| formula | case | method | remark | result |
|---|---|---|---|---|
| glassy ZnSnO3 | reaction Zn-O + NH3 → Zn-NH2 + H-O of one molecule with one Zn-O bond, for one 2.01 Å bond chosen for a low-energy transition state, attacked Zn bonded to 4 O, leaving O bonded to 2 Sn and 1 Zn at 98° and 132° to that bond | transition-state theory on r2SCAN+rVV10 | not checked against measurements; a learned potential made the glass; other bonds change too; rough, as the saddle's unstable mode wasn't resolved; a higher saddle may lie on the way; no tunnelling or back reaction | log10 of the pre-exponential factor in s⁻¹ at 25 °C, including the zero-point contribution 13.9; log10 of the pre-exponential factor in s⁻¹ at 400 °C, including the zero-point contribution 13.1; log10 of the pre-exponential factor in s⁻¹ at 900 °C, including the zero-point contribution 12.9 |
| amorphous SiO2 with one OH group per six Si atoms (Si36O75H6 model) | reaction Si-O + CH3OH → Si-OCH3 + H-O of one molecule with one Si-O bond, attack at the Si of one SiO4 unit, 1.61 Å bond taken as typical, leaving O shared by 2 Si with a bridging angle of 156° | transition-state theory on r2SCAN+rVV10 | not checked against measurements; the glass is a bond-switching model; no tunnelling or back reaction | log10 of the pre-exponential factor in s⁻¹ at 25 °C, including the zero-point contribution 14.4; log₁₀ k (k in s⁻¹, from the reactant complex, 400 °C) -1.7; log10(r/s⁻¹) for the per-bond rate r at 400 °C and an equilibrium gas pressure of 1 bar -7.4; log10 of the pre-exponential factor in s⁻¹ at 400 °C, including the zero-point contribution 13.3; log₁₀ k (k in s⁻¹, from the reactant complex, 900 °C) 4.4; log10(r/s⁻¹) for the per-bond rate r at 900 °C and an equilibrium gas pressure of 1 bar -2.4 |
| glassy SrTiO3 | reaction Sr-O + H2 → Sr-H + H-O of one molecule with one Sr-O bond, at a representative 2.36 Å Sr–O bond, with the attacked Sr coordinated by 8 O, and the leaving O by 1 Ti and 3 Sr at 102°, 110° and 118° to that bond | transition-state theory on r2SCAN+rVV10 | not checked against measurements; a learned potential made the glass; other bonds change too; reducing the cations instead may be far more favourable; includes the molecule's move from another atom, where it may react more easily; the attacked bond doesn't fully break; no tunnelling or back reaction | log10 of the pre-exponential factor in s⁻¹ at 25 °C, including the zero-point contribution 11.6; log10 of the pre-exponential factor in s⁻¹ at 400 °C, including the zero-point contribution 11.8; log10 of the pre-exponential factor in s⁻¹ at 900 °C, including the zero-point contribution 11.8 |
| BPSG (Si28B6P4O75 model, Si:B:P = 14:3:2) | reaction P=O + HCl → P(Cl)-OH of one molecule with one P=O bond, at one 1.45 Å P=O bond chosen for both a low-energy transition state and a low-energy product, with the attacked P bonded to 4 O and the double-bonded O bonded to 1 P | transition-state theory on r2SCAN+rVV10 | not checked against measurements; the glass is a bond-switching model; no tunnelling or back reaction | log10 of the pre-exponential factor in s⁻¹ at 25 °C, including the zero-point contribution 11.5; log₁₀ k (k in s⁻¹, from the reactant complex, 400 °C) 3.6; log10(r/s⁻¹) for the per-bond rate r at 400 °C and an equilibrium gas pressure of 1 bar 0.6; log10 of the pre-exponential factor in s⁻¹ at 400 °C, including the zero-point contribution 12.3; log₁₀ k (k in s⁻¹, from the reactant complex, 900 °C) 7.6; log10(r/s⁻¹) for the per-bond rate r at 900 °C and an equilibrium gas pressure of 1 bar 2.9 |
| amorphous SiOCN network in which 11% of the atoms are hydrogen (simulation cell Si40O40N18C10H14) | reaction Si-O + HCl → Si-Cl + H-O of one molecule with one Si-O bond, attack at the Si of one SiO4 unit, 1.6 Å bond taken as typical, leaving O shared by 2 Si with a bridging angle of 142° | transition-state theory on r2SCAN+rVV10 | not checked against measurements; the glass is a bond-switching model; the attacked bond doesn't fully break; no tunnelling or back reaction | log10 of the pre-exponential factor in s⁻¹ at 25 °C, including the zero-point contribution 11.2; log₁₀ k (k in s⁻¹, from the reactant complex, 400 °C) -1.6; log10(r/s⁻¹) for the per-bond rate r at 400 °C and an equilibrium gas pressure of 1 bar -7.4; log10 of the pre-exponential factor in s⁻¹ at 400 °C, including the zero-point contribution 11.7; log₁₀ k (k in s⁻¹, from the reactant complex, 900 °C) 4.2; log10(r/s⁻¹) for the per-bond rate r at 900 °C and an equilibrium gas pressure of 1 bar -1.9 |
| porous organosilicate glass (SiCOH) with a CH3:Si ratio of 2:3 (Si27C18O45H54 model) | reaction Si-CH3 + H2S → Si-SH + CH4 of one molecule with one Si-CH3 bond, one bond selected for low E_product, r = 1.84 Å, θ(Si–C–X) = 109°/111°/113°, nearest neighbors of attacked Si: 3 O and 1 C, of leaving C: 3 H and 1 Si | transition-state theory on r2SCAN+rVV10 | not checked against measurements; the glass is a bond-switching model; no tunnelling or back reaction | log10 of the pre-exponential factor in s⁻¹ at 900 °C, including the zero-point contribution 12.3 |
| glassy Nb2O5 | reaction Nb-O + NH3 → Nb-NH2 + H-O of one molecule with one Nb-O bond, attack at the Nb of one NbO5 unit, 2.01 Å bond taken as typical, leaving O shared by 3 Nb at 105° and 124° to this bond | transition-state theory on r2SCAN+rVV10 | not checked against measurements; a learned potential made the glass; other bonds change too; includes the molecule's move from another atom, where it may react more easily; rough, as the saddle's unstable mode wasn't resolved; no tunnelling or back reaction | log10 of the pre-exponential factor in s⁻¹ at 25 °C, including the zero-point contribution 13.2; log10 of the pre-exponential factor in s⁻¹ at 400 °C, including the zero-point contribution 12.9; log10 of the pre-exponential factor in s⁻¹ at 900 °C, including the zero-point contribution 12.8 |
| silicon (amorphous, hydrogenated, 10 at.% H, cell formula H12Si108) | reaction Si-H + HCl → Si-Cl + H2 of one molecule with one Si-H bond, bond length 1.49 Å at one typical site, Si under attack bonded to 2 H and 2 Si, leaving H to 1 Si | transition-state theory on r2SCAN+rVV10 | not checked against measurements; a learned potential made the glass; no tunnelling or back reaction | log10 of the pre-exponential factor in s⁻¹ at 25 °C, including the zero-point contribution 13.2; log₁₀ k (k in s⁻¹, from the reactant complex, 400 °C) 12.8; log10 of the pre-exponential factor in s⁻¹ at 400 °C, including the zero-point contribution 13.3; log₁₀ k (k in s⁻¹, from the reactant complex, 900 °C) 13.1; log10 of the pre-exponential factor in s⁻¹ at 900 °C, including the zero-point contribution 13.4 |
| glassy MgSiO3 | reaction Si-O + H2 → Si-H + H-O of one molecule with one Si-O bond, one site chosen for a low-lying TS, bond length 1.56 Å, attacked Si neighbors: 4 O, leaving O neighbors: 1 Si + 1 Mg, Si–O–Mg angle: 144° | transition-state theory on r2SCAN+rVV10 | not checked against measurements; a learned potential made the glass; includes the molecule's move from another atom, where it may react more easily; the attacked bond doesn't fully break; no tunnelling or back reaction | log10 of the pre-exponential factor in s⁻¹ at 25 °C, including the zero-point contribution 13.0; log10 of the pre-exponential factor in s⁻¹ at 400 °C, including the zero-point contribution 12.5; log10 of the pre-exponential factor in s⁻¹ at 900 °C, including the zero-point contribution 12.3 |
| amorphous Ga2O3 | reaction Ga-O + H2 → Ga-H + H-O of one molecule with one Ga-O bond, at one 1.79 Å bond picked for a low transition state, with the attacked Ga bonded to 4 O, and the leaving O to 2 Ga at an angle of 103° to the bond | transition-state theory on r2SCAN+rVV10 | not checked against measurements; a learned potential made the glass; other bonds change too; reducing the cations instead may be far more favourable; no tunnelling or back reaction | log10 of the pre-exponential factor in s⁻¹ at 25 °C, including the zero-point contribution 10.6; log10 of the pre-exponential factor in s⁻¹ at 400 °C, including the zero-point contribution 10.7; log10 of the pre-exponential factor in s⁻¹ at 900 °C, including the zero-point contribution 10.6 |
| hydrogenated amorphous silicon-carbon alloy (a-SiC:H) with 42 at.% H (model composition Si40C44H60) | reaction Si-CH3 + H2S → Si-SH + CH4 of one molecule with one Si-CH3 bond, a single Si–C bond of 1.87 Å picked for a low-lying TS, where the attacked Si has 1 H and 3 C neighbours and the leaving C has 3 H and 1 Si, inclined at 107°, 112° and 114° to the bond | transition-state theory on r2SCAN+rVV10 | not checked against measurements; the glass is a bond-switching model; no tunnelling or back reaction | log10 of the pre-exponential factor in s⁻¹ at 900 °C, including the zero-point contribution 13.8 |
| amorphous SiO2 structure of typical density obtained via bond-switching moves | reaction Si-O + HBr → Si-Br + H-O of one molecule with one Si-O bond, attack at the Si of one SiO4 unit, 1.6 Å bond taken as typical, leaving O shared by 2 Si with a bridging angle of 155° | transition-state theory on r2SCAN+rVV10 | not checked against measurements; the glass is a bond-switching model; the attacked bond doesn't fully break; no tunnelling or back reaction | log10 of the pre-exponential factor in s⁻¹ at 900 °C, including the zero-point contribution 11.9 |
| amorphous GeSe | reaction Ge-Se + H2O → Ge-OH + H-Se of one molecule with one Ge-Se bond, at one 2.47 Å bond picked as typical, with the attacked Ge bonded to 2 Se and 2 Ge, and the leaving Se to 3 Ge at angles of 111° and 116° to the bond | transition-state theory on r2SCAN+rVV10 | not checked against measurements; a learned potential made the glass; no tunnelling or back reaction | log10 of the pre-exponential factor in s⁻¹ at 900 °C, including the zero-point contribution 13.5 |
| glassy GeSe2 | reaction Se-Se + H2 → Se-H + H-Se of one molecule with one Se-Se bond, at a representative 2.35 Å bond whose attacked Se binds 1 Se and 1 Ge and whose leaving Se binds 1 Se and 1 Ge at 94° to the bond | transition-state theory on r2SCAN+rVV10 | not checked against measurements; a learned potential made the glass; other bonds change too; no tunnelling or back reaction | log10 of the pre-exponential factor in s⁻¹ at 900 °C, including the zero-point contribution 11.2 |
| a-SiOₓ (x = 1.75, Si40O70 model) | reaction Si-O + HBr → Si-Br + H-O of one molecule with one Si-O bond, a 1.63 Å bond chosen as representative, in a 147° Si–O–Si bridge, with 3 O and 1 Si on the attacked Si and 2 Si on the leaving O | transition-state theory on r2SCAN+rVV10 | not checked against measurements; the glass is a bond-switching model; the attacked bond doesn't fully break; a higher saddle may lie on the way; no tunnelling or back reaction | log10 of the pre-exponential factor in s⁻¹ at 25 °C, including the zero-point contribution 13.7; log₁₀ k (k in s⁻¹, from the reactant complex, 400 °C) 7.6; log10(r/s⁻¹) for the per-bond rate r at 400 °C and an equilibrium gas pressure of 1 bar -6.5; log10 of the pre-exponential factor in s⁻¹ at 400 °C, including the zero-point contribution 13.2; log₁₀ k (k in s⁻¹, from the reactant complex, 900 °C) 9.8; log10(r/s⁻¹) for the per-bond rate r at 900 °C and an equilibrium gas pressure of 1 bar -1.4 |
| glassy Al3O3N | reaction Al-N + H2 → Al-H + H-N of one molecule with one Al-N bond, one typical bond, r(Al–N) = 1.85 Å, CN(attacked Al) = 2 O + 2 N, CN(leaving N) = 4 Al, θ at N = 85°, 107°, 125° relative to the bond | transition-state theory on r2SCAN+rVV10 | not checked against measurements; a learned potential made the glass; other bonds change too; includes the molecule's move from another atom, where it may react more easily; the attacked bond doesn't fully break; no tunnelling or back reaction | log10 of the pre-exponential factor in s⁻¹ at 25 °C, including the zero-point contribution 14.5; log10 of the pre-exponential factor in s⁻¹ at 400 °C, including the zero-point contribution 13.7; log10 of the pre-exponential factor in s⁻¹ at 900 °C, including the zero-point contribution 13.4 |